Relaxed structures from a DFT study of CH3C(CH2)O adsorbed on W(110)

They can include metastable forms and reference structures, such as a clean host or a free molecule. Learned potentials proposed many of the starting structures, and made any amorphous part.

A slab (C3H5OW64), relaxed in rev-vdW-DF2 with the first 32 atoms held:
73
Lattice="10.9878 0 0 -3.6626 10.3594 0 0 0 25" pbc="T T F"
W 0 0 6
W 2.747 0 6
W 5.494 0 6
W 8.241 0 6
W -0.916 2.59 6
W 1.831 2.59 6
W 4.578 2.59 6
W 7.325 2.59 6
W -1.831 5.18 6
W 0.916 5.18 6
W 3.663 5.18 6
W 6.41 5.18 6
W -2.747 7.769 6
W 0 7.769 6
W 2.747 7.769 6
W 5.494 7.769 6
W 0.916 1.295 8.243
W 3.663 1.295 8.243
W 6.41 1.295 8.243
W 9.156 1.295 8.243
W 0 3.885 8.243
W 2.747 3.885 8.243
W 5.494 3.885 8.243
W 8.241 3.885 8.243
W -0.916 6.475 8.243
W 1.831 6.475 8.243
W 4.578 6.475 8.243
W 7.325 6.475 8.243
W -1.831 9.064 8.243
W 0.916 9.064 8.243
W 3.663 9.064 8.243
W 6.41 9.064 8.243
W 8.234 0.003 10.494
W -0.908 2.588 10.487
W 1.844 2.583 10.489
W 4.589 2.588 10.502
W 7.34 2.608 10.452
W -1.831 5.18 10.492
W 0.92 5.174 10.491
W 3.66 5.179 10.488
W 6.403 5.183 10.494
W -0.006 7.749 10.474
W 2.739 7.771 10.5
W 5.479 7.775 10.492
W 8.236 7.765 10.487
W -3.659 10.358 10.474
W -0.905 10.356 10.5
W 1.828 10.355 10.512
W 9.192 1.307 12.634
W 8.238 3.888 12.637
W -1.881 9.033 12.632
W 0.93 1.267 12.653
W 3.619 1.263 12.724
W 6.449 1.333 12.682
W 0.007 3.879 12.656
W 2.762 3.865 12.655
W 5.488 3.91 12.656
W -0.911 6.461 12.652
W 1.825 6.473 12.658
W 4.569 6.48 12.665
W 7.324 6.467 12.662
W 0.883 9.01 12.69
W 3.691 9.069 12.721
W 6.398 9.071 12.654
O 4.365 0.055 14.322
C 6.778 0.073 14.587
C 5.513 0.787 14.719
H 3.003 9.304 14.733
H 7.58 0.448 15.232
H 4.385 2.34 15.706
C 5.251 1.69 15.893
H 6.125 2.327 16.086
H 5.048 1.083 16.794

A slab (C3H5OW64), relaxed in rev-vdW-DF2 with the first 32 atoms held:
73
Lattice="10.9878 0 0 -3.6626 10.3594 0 0 0 25" pbc="T T F"
W 0 0 6
W 2.747 0 6
W 5.494 0 6
W 8.241 0 6
W -0.916 2.59 6
W 1.831 2.59 6
W 4.578 2.59 6
W 7.325 2.59 6
W -1.831 5.18 6
W 0.916 5.18 6
W 3.663 5.18 6
W 6.41 5.18 6
W -2.747 7.769 6
W 0 7.769 6
W 2.747 7.769 6
W 5.494 7.769 6
W 0.916 1.295 8.243
W 3.663 1.295 8.243
W 6.41 1.295 8.243
W 9.156 1.295 8.243
W 0 3.885 8.243
W 2.747 3.885 8.243
W 5.494 3.885 8.243
W 8.241 3.885 8.243
W -0.916 6.475 8.243
W 1.831 6.475 8.243
W 4.578 6.475 8.243
W 7.325 6.475 8.243
W -1.831 9.064 8.243
W 0.916 9.064 8.243
W 3.663 9.064 8.243
W 6.41 9.064 8.243
W 0.018 0.012 10.474
W -0.913 2.595 10.487
W 1.832 2.589 10.492
W 4.583 2.583 10.487
W 7.328 2.586 10.474
W 0.911 5.185 10.494
W 3.65 5.16 10.452
W 6.405 5.185 10.494
W 9.147 5.192 10.492
W 0.001 7.771 10.488
W 2.753 7.76 10.503
W 5.497 7.774 10.512
W 8.237 7.776 10.5
W 1.842 10.349 10.489
W -0.908 10.357 10.491
W 4.585 10.35 10.5
W 9.17 1.351 12.633
W 5.495 3.846 12.634
W 2.742 3.885 12.636
W 0.93 1.294 12.653
W 3.671 1.289 12.656
W 6.441 1.289 12.652
W 0.007 3.888 12.662
W 8.231 3.892 12.653
W 4.555 6.422 12.682
W 7.332 6.446 12.72
W -0.923 6.481 12.665
W 1.807 6.472 12.657
W -1.832 9.07 12.658
W 0.94 9.056 12.656
W 3.678 9.116 12.722
W 6.45 9.114 12.692
O 5.063 8.803 14.32
C 5.86 6.526 14.588
H 6.884 7.012 14.735
C 4.759 7.474 14.717
H 5.779 5.644 15.231
H 2.915 8.014 15.697
C 3.82 7.42 15.889
H 3.516 6.382 16.083
H 4.317 7.819 16.792

A slab (C3H5OW64), relaxed in rev-vdW-DF2 with the first 32 atoms held:
73
Lattice="10.9878 0 0 -3.6626 10.3594 0 0 0 25" pbc="T T F"
W 0 0 6
W 2.747 0 6
W 5.494 0 6
W 8.241 0 6
W -0.916 2.59 6
W 1.831 2.59 6
W 4.578 2.59 6
W 7.325 2.59 6
W -1.831 5.18 6
W 0.916 5.18 6
W 3.663 5.18 6
W 6.41 5.18 6
W -2.747 7.769 6
W 0 7.769 6
W 2.747 7.769 6
W 5.494 7.769 6
W 0.916 1.295 8.243
W 3.663 1.295 8.243
W 6.41 1.295 8.243
W 9.156 1.295 8.243
W 0 3.885 8.243
W 2.747 3.885 8.243
W 5.494 3.885 8.243
W 8.241 3.885 8.243
W -0.916 6.475 8.243
W 1.831 6.475 8.243
W 4.578 6.475 8.243
W 7.325 6.475 8.243
W -1.831 9.064 8.243
W 0.916 9.064 8.243
W 3.663 9.064 8.243
W 6.41 9.064 8.243
W 2.737 0.009 10.512
W 5.487 0.007 10.496
W 1.848 2.608 10.46
W 4.584 2.584 10.493
W 7.325 2.584 10.489
W 10.072 2.584 10.486
W 0.911 5.183 10.474
W 3.666 5.186 10.494
W 6.406 5.178 10.493
W 9.154 5.183 10.477
W 0.004 7.772 10.469
W 2.747 7.772 10.489
W 5.484 7.774 10.494
W 8.235 7.769 10.492
W 4.579 10.357 10.503
W 7.321 10.357 10.515
W -0.006 3.899 12.64
W 2.753 3.921 12.621
W 7.307 6.435 12.639
W -0.928 6.47 12.643
W 0.9 9.056 12.647
W 3.622 1.261 12.729
W 6.388 1.288 12.669
W 9.115 1.329 12.674
W 0.905 1.414 12.713
W 5.483 3.874 12.66
W 8.242 3.877 12.655
W 1.822 6.488 12.652
W 4.582 6.486 12.661
W -1.803 8.966 12.662
W 3.674 9.065 12.666
W 6.394 9.077 12.716
O -3.031 9.554 14.245
C 0.713 0.549 14.719
C 2.083 1.115 14.669
H 2.888 0.366 14.865
H 2.173 2.002 15.304
H 9.753 0.527 15.646
C -0.199 0.82 15.88
H -0.191 1.889 16.127
H 0.13 0.248 16.766

A slab (C3H5OW64), relaxed in rev-vdW-DF2 with the first 32 atoms held:
73
Lattice="10.9878 0 0 -3.6626 10.3594 0 0 0 25" pbc="T T F"
W 0 0 6
W 2.747 0 6
W 5.494 0 6
W 8.241 0 6
W -0.916 2.59 6
W 1.831 2.59 6
W 4.578 2.59 6
W 7.325 2.59 6
W -1.831 5.18 6
W 0.916 5.18 6
W 3.663 5.18 6
W 6.41 5.18 6
W -2.747 7.769 6
W 0 7.769 6
W 2.747 7.769 6
W 5.494 7.769 6
W 0.916 1.295 8.243
W 3.663 1.295 8.243
W 6.41 1.295 8.243
W 9.156 1.295 8.243
W 0 3.885 8.243
W 2.747 3.885 8.243
W 5.494 3.885 8.243
W 8.241 3.885 8.243
W -0.916 6.475 8.243
W 1.831 6.475 8.243
W 4.578 6.475 8.243
W 7.325 6.475 8.243
W -1.831 9.064 8.243
W 0.916 9.064 8.243
W 3.663 9.064 8.243
W 6.41 9.064 8.243
W 0.013 -0.001 10.494
W 5.487 0.005 10.504
W 8.244 0 10.483
W -0.908 2.586 10.491
W 1.84 2.581 10.495
W 4.584 2.611 10.461
W 7.33 2.586 10.493
W -1.83 5.175 10.492
W 0.918 5.179 10.484
W 3.66 5.182 10.484
W 6.411 5.18 10.495
W -0.005 7.768 10.492
W 2.727 7.784 10.497
W 5.491 7.771 10.486
W 8.23 7.751 10.465
W -0.897 10.342 10.496
W 6.439 1.304 12.642
W 5.484 3.871 12.64
W -0.915 6.469 12.641
W 4.574 6.471 12.65
W 7.327 6.474 12.646
W 3.679 9.082 12.649
W 6.405 9.069 12.643
W 0.912 1.319 12.69
W 3.671 1.288 12.719
W 9.181 1.289 12.662
W 0.01 3.879 12.66
W 2.751 3.875 12.65
W 8.244 3.885 12.657
W 1.821 6.471 12.652
W -1.845 9.052 12.655
W 0.971 9.03 12.889
C 2.247 0.289 14.367
H -1.744 9.567 14.636
C 3.731 0.356 14.733
O 0.609 9.41 14.76
H 1.595 0.935 14.999
C 4.144 1.155 15.945
H 3.69 2.155 15.931
H 5.237 1.275 15.965
H 3.836 0.625 16.865

A slab (C3H5OW64), relaxed in rev-vdW-DF2 with the first 32 atoms held:
73
Lattice="10.9878 0 0 -3.6626 10.3594 0 0 0 25" pbc="T T F"
W 0 0 6
W 2.747 0 6
W 5.494 0 6
W 8.241 0 6
W -0.916 2.59 6
W 1.831 2.59 6
W 4.578 2.59 6
W 7.325 2.59 6
W -1.831 5.18 6
W 0.916 5.18 6
W 3.663 5.18 6
W 6.41 5.18 6
W -2.747 7.769 6
W 0 7.769 6
W 2.747 7.769 6
W 5.494 7.769 6
W 0.916 1.295 8.243
W 3.663 1.295 8.243
W 6.41 1.295 8.243
W 9.156 1.295 8.243
W 0 3.885 8.243
W 2.747 3.885 8.243
W 5.494 3.885 8.243
W 8.241 3.885 8.243
W -0.916 6.475 8.243
W 1.831 6.475 8.243
W 4.578 6.475 8.243
W 7.325 6.475 8.243
W -1.831 9.064 8.243
W 0.916 9.064 8.243
W 3.663 9.064 8.243
W 6.41 9.064 8.243
W 0.009 0.009 10.472
W 5.498 0 10.485
W 1.833 2.589 10.497
W 4.582 2.587 10.494
W 7.327 2.588 10.488
W 10.068 2.59 10.492
W 0.917 5.178 10.487
W 3.659 5.163 10.47
W 6.413 5.176 10.498
W 9.149 5.182 10.488
W 0.006 7.769 10.476
W 2.754 7.768 10.486
W 5.502 7.757 10.491
W 8.23 7.77 10.512
W -0.912 10.355 10.495
W 4.589 10.353 10.497
W 0.915 1.303 12.647
W -0.882 6.474 12.649
W 1.818 6.469 12.64
W -1.783 9.089 12.639
W 3.668 1.297 12.66
W 6.419 1.296 12.661
W 9.158 1.298 12.659
W 0.004 3.881 12.661
W 2.759 3.881 12.652
W 5.502 3.884 12.657
W 8.239 3.893 12.664
W 7.392 6.443 12.733
W 4.581 6.468 12.665
W 0.932 9.052 12.656
W 3.619 9.074 12.658
W 6.394 9.087 12.739
O 7.256 7.803 14.374
C 4.874 8.034 14.38
H 4.748 6.907 14.663
C 6.181 8.556 14.832
H 4.047 8.581 14.899
C 6.4 9.314 16.099
H 7.366 9.837 16.066
H 5.603 10.057 16.24
H 6.401 8.628 16.965
